Task: estimate the r2SCAN with the gap of HSE06, with independent particles result for Zn2Ag2GeSiTe6 [No. 4].
Answer: highest principal refractive index at 1550 nm 3.10